Within DFT-PBE, Al3GaSc2N6 (space group Cm) is found to have a directional harmonic mean hole mass ⟨1/m_h*⟩⁻¹ of 0.376 m_e.